bare amorphous Al$_2$O$_3$ surface, reaction Al(Me2amd)2* + H(Me2amd)(g) → Al(Me2amd)3* + H* (on O) (Me2amd = N,N'-dimethylacetamidinate) at a top Al atom (originally bonded to 3 O), 1.11 nm² cell | r2SCAN+rVV10 (remark: not checked against measurements; a state may be metastable; crowded by its periodic images; one patch of a glass that a learned potential made) | energy of reaction for ligand uptake -0.66 eV